Simulation summary

At the transition-state theory with Eckart tunneling on ωB97M-V//ωB97X-D3(BJ) level, gas-phase ligand exchange between MoOCl₄ and SiH₃N(CH₃)₂ to form MoO(N(CH₃)₂)Cl₃ and SiH₃Cl (remark: not checked against measurements) shows a base-10 logarithm of the limiting high-pressure rate constant k_∞ in cm³ molecule⁻¹ s⁻¹ at 100 °C of -19.8, a base-10 logarithm of the limiting high-pressure rate constant k_∞ in cm³ molecule⁻¹ s⁻¹ at 200 °C of -19.1, a base-10 logarithm of the limiting high-pressure rate constant k_∞ in cm³ molecule⁻¹ s⁻¹ at 300 °C of -18.6 and a base-10 logarithm of the limiting high-pressure rate constant k_∞ in cm³ molecule⁻¹ s⁻¹ at 400 °C of -18.2.

At the transition-state theory with Eckart tunneling on PBE0-D3(BJ)//ωB97X-D3(BJ) level, the metathesis reaction SiHCl₃ + Zn(C₂H₅)₂ → SiHCl₂CH₂CH₃ + Zn(C₂H₅)Cl in the gas phase (remark: not checked against measurements) shows a base-10 logarithm of the limiting high-pressure rate constant k_∞ in cm³ molecule⁻¹ s⁻¹ at 100 °C of -24.4, a base-10 logarithm of the limiting high-pressure rate constant k_∞ in cm³ molecule⁻¹ s⁻¹ at 200 °C of -22.6, a base-10 logarithm of the limiting high-pressure rate constant k_∞ in cm³ molecule⁻¹ s⁻¹ at 300 °C of -21.3 and a base-10 logarithm of the limiting high-pressure rate constant k_∞ in cm³ molecule⁻¹ s⁻¹ at 400 °C of -20.4.